| formula | symmetry | case | theory | computed widest gap in the density of states around E<sub>F</sub> [eV] | computed occupied-unoccupied gap [eV] |
|---|---|---|---|---|---|
| monoclinic Hf<sub>3</sub>SnSe<sub>8</sub> | #10 | neutral point defect H<sub>i</sub>, 24 atoms per supercell | HSE06+D3(BJ) | 0.382 | 0.000 |